Simulation summary

- MoFe₂Al [No. 139], neutral Al antisite on the Mo site, 32-atom supercell: DFT-r2SCAN average nearest-neighbor outward relaxation at the defect site 0.014 angstrom, largest displacement magnitude among host-lattice atoms 0.015 angstrom